Al3 As5 In2 in Cm, (010) slab, 4.1 Å thick film by PBEsol -> electron affinity 3.72 eV
Au1 Ni6 Zn5 in P2/m by MACE-MPA-0 (machine-learned potential) -> formation energy -0.19 eV atom⁻¹